Crystal & Space group & Case & Functional & Result \\
\hline
double perovskite Ca₃TeO₆ & - & (101̄) face & r2SCAN & specific surface energy 1.41 J m⁻² \\
ScCoSb & F4̄3m & - & r²SCAN, from the Fermi surface & average unscreened plasma frequency 3.05 eV \\
AgMgZnAlO₄ & Pc & - & HSE06 & calculated minimum vertical gap between the valence and conduction bands 2.86 eV; calculated band gap with SOC 2.56 eV \\
Mg₁₈Ni₈ZnGaSb₈Te₁₂ & Pm & - & r2SCAN & mean atomic volume 22.3 Å³/atom \\
Zn₃Ge₅Re₄O₆N₁₀ & R3m & - & r2SCAN & ε_∞ (r2SCAN) 7.16 \\
K₂SbAsF₁₀ & P1̄ & - & r²SCAN+rVV10 & magnetic moment 0.00 μB/atom \\
Ti₈N₅ & Pmm2 & no spin & r2SCAN & mean atomic volume 11.6 Å³/atom \\
Sc₃Zr₂Ge₄Te & Pmmn & - & a learned potential, on a structure that the potential relaxed and DFT didn't & V_MLIP (MLIP-relaxed geometry, not DFT-relaxed) 19.80 Å³/atom; formation energy from a machine-learning potential on its own relaxed structure without DFT relaxation -0.940 eV atom⁻¹; machine-learned force field energy above the hull of competing phases (MLFF-optimised geometry, not optimised by DFT) 36 meV atom⁻¹ \\